Calculated properties

Q: What does hybrid DFT (HSE06) give for Cu$_{3}$AgRu$_{2}$ (space group #38)?
A: The DOS near E$_{F}$ (about ±0.2 eV) is 0.614 states/eV per atom.

Q: What does hybrid DFT (HSE06) give for ordered Cd$_{0.5}$Zn$_{0.5}$S$_{0.25}$Te$_{0.75}$ (space group #160)?
A: The B$_{0}$ is 45 GPa.